Computed values

Calculations on Zr3HfO8 (space group Pmm2) (applied [100]–[010] shear of +3%) with PBEsol (remark: doubtful) yield a hole effective mass (harmonic mean over directions) of 1.120 m₀.
Calculations on AgAuGa2S4 (space group P2221) with r2SCAN yield a hole effective mass (harmonic mean over directions) of 0.401 m₀.
With LDA, we obtain for C7H5IO2 (space group P21) (at 4.5 GPa) a hole effective mass (harmonic mean over directions) of 1.178 m₀.
With r2SCAN, we obtain for Al3GaO4 (space group C2) (under biaxial strain of +1% in the (001) plane) a hole effective mass (harmonic mean over directions) of 1.232 m₀, a median energy of optical transitions of 7.327 eV, a strain energy E_s of 2.353 meV per atom and a mean in-plane stress σ_∥ (positive = tensile) of 3.139 GPa.
With rev-vdW-DF2, we obtain for Bi2STe2 (space group P2/m) a hole effective mass (harmonic mean over directions) of 0.156 m₀.
With LDA, we obtain for C16H6Cl2N4 (space group P21/c) a hole effective mass (harmonic mean over directions) of 2.163 m₀.
With r²SCAN+rVV10, we obtain for MgMnCl4 (space group P2/m) (remark: doubtful) a hole effective mass (harmonic mean over directions) of 1.741 m₀.
Calculations on ScAl6BN8 (space group P3m1) with SCAN yield a hole effective mass (harmonic mean over directions) of 0.961 m₀.
Calculations on Al6As5Sb (space group Pm) with mBJ yield a hole effective mass (harmonic mean over directions) of 0.330 m₀ and a median energy of optical transitions of 4.765 eV.
Calculations on KYHfTiO6 (space group F-43m) (pressurized to 4 GPa) with r2SCAN (remark: doubtful) yield a hole effective mass (harmonic mean over directions) of 1.213 m₀.
With rMGGAC, we obtain for hexagonal zinc telluride (space group P63mc) (uniaxial strain ∥ [11-20]: +2%) a hole effective mass (harmonic mean over directions) of 0.374 m₀. Experimentally, unstrained ZnTe (F-43m) has a hole mass of 0.6 m_e (300 K).
With rev-vdW-DF2, we obtain for C2HgN2 (space group I-42d) (remark: doubtful: it relaxed to a cell whose proportions differ from the given one's by over 8%) a hole effective mass (harmonic mean over directions) of 2.137 m₀.
Calculations on cerium bromide (space group P63/m) with r2SCAN (remark: doubtful: the gap is so narrow that the bands may be inverted) yield a hole effective mass (harmonic mean over directions) of 7.400 m₀.
Calculations on CH7N7O4 (space group Pc) (under biaxial strain of -3% in the (001) plane, other dimensions fixed) with r²SCAN+D4 (remark: doubtful) yield a hole effective mass (harmonic mean over directions) of 4.044 m₀.
Calculations on C5H4N2O3S2 (space group P-1) (under biaxial strain of -2.4% in the (001) plane) with r2SCAN yield a hole effective mass (harmonic mean over directions) of 1.756 m₀.
With r2SCAN, we obtain for LaLiCdAs2 (space group P3m1) a hole effective mass (harmonic mean over directions) of 0.260 m₀.
Calculations on LaBiSc2O6 (space group Pmn21) with r2SCAN yield a hole effective mass (harmonic mean over directions) of 2.187 m₀.
With vdW-DF2, we obtain for Ge6SSeTe4 (space group P-3m1) (remark: doubtful) a hole effective mass (harmonic mean over directions) of 0.105 m₀.
With r2SCAN, we obtain for MnPbTeO6 (space group P312) (remark: not the ground state) a hole effective mass (harmonic mean over directions) of 0.577 m₀ and a largest local magnetic moment (spin contribution) of 2.813 Bohr magnetons.
Calculations on PbH3Br (space group Cmc21) (pressurized to 5 GPa) with r²SCAN-L yield a hole effective mass (harmonic mean over directions) of 0.798 m₀.
Calculations on C4H10S (space group P1) with rVV10 yield a hole effective mass (harmonic mean over directions) of 4.040 m₀.
Calculations on Cd2Mg3S3Se2 (space group Imm2) (+1.6% biaxial strain in the (010) plane, other dimensions held) with BEEF-vdW yield a hole effective mass (harmonic mean over directions) of 0.526 m₀.
With r²SCAN+D3(BJ), we obtain for AgAlP2SeS5 (space group P1) (remark: doubtful) a hole effective mass (harmonic mean over directions) of 0.977 m₀.
With PBEsol, we obtain for Mg2AlSbN4 (space group Pmn21) (+1.5% [001] uniaxial strain, lateral dimensions fixed) a hole effective mass (harmonic mean over directions) of 1.372 m₀, a strain energy E_s of 2.003 meV per atom and an axial stress under uniaxial loading (tensile positive) of 3.553 GPa.
With PBEsol, we obtain for ZnIn2GeO6 (space group R3) a hole effective mass (harmonic mean over directions) of 1.873 m₀.
With vdW-DF-C09, we obtain for Rb6GaBAs4 (space group C2) (remark: doubtful) a hole effective mass (harmonic mean over directions) of 2.564 m₀.
With PBEsol, we obtain for Mg6S5Se (space group R3m) a hole effective mass (harmonic mean over directions) of 0.706 m₀.
Calculations on LiBSe2 (space group I-42d) (-1.5% uniaxial strain along [001], other dimensions held) with r2SCAN yield a hole effective mass (harmonic mean over directions) of 0.387 m₀, a median energy of optical transitions of 6.425 eV, a strain energy E_s of 1.092 meV per atom and an axial stress under uniaxial loading (tensile positive) of -1.176 GPa.
With HSE06, we obtain for MgAg2SiTe3S (space group P1) (remark: doubtful) a hole effective mass (harmonic mean over directions) of 0.358 m₀.
With r2SCAN, we obtain for B-tantalum pentoxide a hole effective mass (harmonic mean over directions) of 3.908 m₀.
With r2SCAN, we obtain for YLuAl2O6 (space group P-3m1) (+2% [1-100] uniaxial strain, lateral dimensions fixed) a hole effective mass (harmonic mean over directions) of 1.265 m₀, a strain energy E_s of 3.484 meV per atom and an axial stress under uniaxial loading (tensile positive) of 5.372 GPa.
Calculations on PbZnSe2 (space group I-42d) with PBEsol yield a hole effective mass (harmonic mean over directions) of 1.129 m₀.